fluorite-type CoSi2 (Fm-3m) was studied in SevenNet-l3i5 (machine-learned potential), where its formation energy equals -0.49 eV per atom. Experiment gives CoSi2 (Fm-3m) a formation enthalpy of -24.6 kcal/mol (298 K).